Computed values

| Compound | Space group | System | Theory | Total spin magnetic moment of the cell [Bohr magnetons] | Highest spin moment of any atom [Bohr magnetons] |
|---|---|---|---|---|---|
| wakefieldite (yttrium orthovanadate) | - | substitutional germanium on the oxygen site (Ge_{O}), substitution level 1/24 | DFT (r2SCAN) | 2 | 0.699 |
| Li2PbGeCl6 | R3 | neutral Ge-on-Cl antisite (site 2 of 2), 40-atom cell | r2SCAN+rVV10 | 1 | 0.288 |